Formula; Space group; Case; Functional; Remark; Vacuum work function [eV]
TaCo₆Si₆; #191; (101̄1) slab, 3.6 Å thick; HISS; -; 4.98
LiTiFePt; #216; (110) slab, 6.2 Å thick; DFT-PBEsol; -; 3.93
Sc₅Ir₄In; #123; (110) slab, 8.8 Å thick; LAK; -; 3.96
Ti₄C; #166; (101̄1) slab, 7.7 Å thick; DFT (r2SCAN); -; 3.17
CuAl2-type Ta2Ni; I4/mcm; (100) surface, 6.2 Å film; mBEEF; -; 3.58
EuNiGe₃; #107; (100) slab, 8.6 Å thick; DFT-PBEsol; -; 4.10
ScPdIn₂; #63; (001) slab, 3.6 Å thick; HSE12s; -; 3.81
boron monoselenide (BSe); -; Si(B) in a sheet, 1-in-32 replacement; DFT-PBEsol; doubtful; 3.30
NiTi; #11; (001) slab, 4.6 Å thick; HSE12s; -; 3.95
BaCaZn; #12; (110) slab, 8.5 Å thick; SCAN+rVV10; -; 2.34
CrMoAs2; Pmc21; (010) surface, 6.2 Å film; DFT (r2SCAN); -; 3.34
TaPt; -; (110)-oriented film, thickness ≈ 9 Å, indexed as {11-22} in the underlying hexagonal cell, Pd substituted for the outermost Pt; DFT (r2SCAN); -; 4.32